Simulation summary

tetragonal CuSrSe$_2$ (P4/mmm)
functional: TPSS
near-Fermi-level density of states (DOS, window half-width ≈ 0.2 eV): 0.294 states/eV per atom
average electron speed at the Fermi level: 7.251 10⁵ m/s

Cs2RbRhO6 (Fm-3m), +2% biaxial strain in the (001) plane, other dimensions held
functional: r²SCAN
remark: doubtful: the average over energy may be far from the value at the Fermi level itself, and can even change the other way
near-Fermi-level density of states (DOS, window half-width ≈ 0.2 eV): 1.351 states/eV per atom